First-principles data

amorphous 3:2:1 indium-gallium-zinc oxide, Ga atom (bonded to 4 O; 3.57 Å from the defect) at an O vacancy holding one H (charge +1; as H on metal; the missing O was bonded to 1 In, 1 Ga and 2 Zn; nearest metals In at 2.0 Å, Zn at 2.1 Å, Zn at 2.3 Å, Ga at 2.5 Å and In at 3.6 Å) by r2SCAN (remark: not checked against measurements; a learned potential made the glass; includes a lasting rearrangement of the glass; without the cell's charged background, about 0.2 eV higher per unit of positive charge; with the core hole its sign may differ) → initial-state Ga 1s binding-energy shift (relative to its element's mean in the defect-free film) -0.20 eV, initial-state Ga 1s binding-energy shift (relative to the same atom without the defect) 0.00 eV
a-InGaO (In:Ga = 1:2), Ga atom (bonded to 4 O; 1.98 Å from the defect) at an O vacancy (charge +2; the missing O was bonded to 3 Ga; nearest metals Ga at 2.0 Å, Ga at 2.1 Å, Ga at 2.2 Å, In at 3.2 Å and Ga at 3.7 Å) by r2SCAN (remark: not checked against measurements; a learned potential made the glass; includes a lasting rearrangement of the glass; without the cell's charged background, about 0.2 eV higher per unit of positive charge; with the core hole its sign may differ) → initial-state Ga 1s binding-energy shift (relative to its element's mean in the defect-free film) 0.56 eV, initial-state Ga 1s binding-energy shift (relative to the same atom without the defect) 0.75 eV
a-InGaO (In:Ga = 1:5), Ga atom (bonded to 4 O; 3.93 Å from the defect) at an O vacancy holding one H (charge +1; as H on metal; the missing O was bonded to 3 Ga; nearest metals Ga at 2.0 Å, Ga at 2.1 Å, Ga at 2.2 Å, In at 3.5 Å and In at 3.7 Å) by r2SCAN (remark: not checked against measurements; a learned potential made the glass; without the cell's charged background, about 0.2 eV higher per unit of positive charge; with the core hole its sign may differ) → initial-state Ga 1s binding-energy shift (relative to its element's mean in the defect-free film) 0.28 eV, initial-state Ga 1s binding-energy shift (relative to the same atom without the defect) -0.01 eV
Ga₂O₃ (amorphous), Ga atom (neighbours O at 1.82, 1.85 and 1.87 Å; H at 1.54 Å; nearest metal Ga at 3.08 Å; 1.54 Å from the defect) at an O vacancy holding one H (charge +1; as H on metal; the missing O was bonded to 3 Ga; nearest metals Ga at 1.8 Å, Ga at 2.1 Å, Ga at 2.4 Å, Ga at 3.2 Å and Ga at 3.5 Å) by r2SCAN (remark: not checked against measurements; a learned potential made the glass; without the cell's charged background, about 0.2 eV higher per unit of positive charge; with the core hole its sign may differ) → initial-state Ga 1s binding-energy shift (relative to its element's mean in the defect-free film) 0.08 eV, initial-state Ga 1s binding-energy shift (relative to the same atom without the defect) -0.07 eV
a-GaZnO (Ga:Zn = 1:1), Ga atom (bonded to 4 O; 3.30 Å from the defect) at an O vacancy holding two H (charge 0; as two H on metals; the missing O was bonded to 2 Ga and 1 Zn; nearest metals Ga at 1.8 Å, Ga at 2.1 Å, Zn at 2.1 Å, Ga at 3.5 Å and Zn at 3.7 Å) by r2SCAN (remark: not checked against measurements; a learned potential made the glass; with the core hole its sign may differ) → initial-state Ga 1s binding-energy shift (relative to its element's mean in the defect-free film) 0.56 eV, initial-state Ga 1s binding-energy shift (relative to the same atom without the defect) 0.04 eV
amorphous 2:3:1 indium-gallium-zinc oxide, Ga atom (bonded to 5 O; 3.31 Å from the defect) at an O vacancy with one H 5.5 Å away (charge +1; as H on metal; the missing O was bonded to 1 In and 2 Ga; the metals nearest to the vacant site are Ga at 1.8 Å, Ga at 2.1 Å, In at 2.3 Å, Ga at 2.8 Å and Ga at 3.3 Å) by r2SCAN (remark: not checked against measurements; a learned potential made the glass; without the cell's charged background, about 0.2 eV higher per unit of positive charge; with the core hole its sign may differ) → initial-state Ga 1s binding-energy shift (relative to its element's mean in the defect-free film) -0.04 eV, initial-state Ga 1s binding-energy shift (relative to the same atom without the defect) 0.07 eV
amorphous Ga-Zn oxide (Ga:Zn = 5:1), Ga atom (bonded to 5 O; 3.78 Å from the defect) at an O vacancy holding one H (charge -1; as H on metal; the missing O was bonded to 3 Ga; nearest metals Ga at 1.9 Å, Ga at 2.0 Å, Ga at 2.5 Å, Ga at 2.9 Å and Zn at 3.0 Å) by r2SCAN (remark: not checked against measurements; a learned potential made the glass; metals trap two of the electrons; includes a lasting rearrangement of the glass; without the cell's charged background, about 0.2 eV higher per unit of positive charge; with the core hole its sign may differ) → initial-state Ga 1s binding-energy shift (relative to its element's mean in the defect-free film) -0.49 eV, initial-state Ga 1s binding-energy shift (relative to the same atom without the defect) -0.14 eV
amorphous 2:1:1 indium-gallium-zinc oxide, Ga atom (bonded to 4 O; 3.36 Å from the defect) at interstitial H (charge -1; as a hydroxyl; nearest metals Zn at 2.6 Å, Ga at 2.7 Å, In at 2.7 Å, In at 2.7 Å and Zn at 3.1 Å) by r2SCAN (remark: not checked against measurements; a learned potential made the glass; it may ionize in a larger cell; metals trap two of the electrons, and in HSE06 such forms are almost never as stable as charge +1; without the cell's charged background, about 0.2 eV higher per unit of positive charge; with the core hole its sign may differ) → initial-state Ga 1s binding-energy shift (relative to its element's mean in the defect-free film) 0.25 eV, initial-state Ga 1s binding-energy shift (relative to the same atom without the defect) 0.02 eV
a-GaZnO (Ga:Zn = 2:1), Ga atom (bonded to 4 O; 3.59 Å from the defect) at interstitial H (charge -1; as H on metal; nearest metals Zn at 1.7 Å, Zn at 1.7 Å, Ga at 2.5 Å, Ga at 3.1 Å and Ga at 3.3 Å) by r2SCAN (remark: not checked against measurements; a learned potential made the glass; usually not the lowest form at this charge; includes a lasting rearrangement of the glass; without the cell's charged background, about 0.2 eV higher per unit of positive charge; with the core hole its sign may differ) → initial-state Ga 1s binding-energy shift (relative to its element's mean in the defect-free film) -0.17 eV, initial-state Ga 1s binding-energy shift (relative to the same atom without the defect) 0.03 eV
amorphous 2:1:2 indium-gallium-zinc oxide, Ga atom (bonded to 4 O; 2.82 Å from the defect) at an O vacancy (charge +2; the missing O was bonded to 2 In, 1 Ga and 1 Zn; nearest metals Zn at 2.0 Å, Ga at 2.5 Å, In at 2.6 Å, In at 2.7 Å and Ga at 2.8 Å) by r2SCAN (remark: not checked against measurements; a learned potential made the glass; without the cell's charged background, about 0.2 eV higher per unit of positive charge; with the core hole its sign may differ) → initial-state Ga 1s binding-energy shift (relative to its element's mean in the defect-free film) -0.03 eV, initial-state Ga 1s binding-energy shift (relative to the same atom without the defect) -0.13 eV